[HSE06, on the structure from r2SCAN+rVV10, of the electrons alone, at long wavelengths] NaBeP (P4/nmm): n (HSE06) = 2.569, optical birefringence from the HSE06 hybrid functional = 0.279